Computed values

formula; space group; system; theory; remark; result; observed
AlBBaO6Ti; R3; -; PBEsol; doubtful: it includes the strain energy of another functional's geometry; alloy formation enthalpy from the R-3 parent compounds BaB2TiO6 and BaAl2TiO6 69.72 meV per atom; -
O2Zr(100) surface; Pca2_1; 8.0 Å film; PBE; -; ionisation energy 7.13 eV; -
CsAlSO; Imma; -; PBE; -; calculated band gap 3.00 eV; -
Ru(10-10) surface; -; 9.4 Å film; PW91; -; vacuum work function 4.90 eV; work function 4.6 eV (single crystal, (10-10) face, recommended from several methods)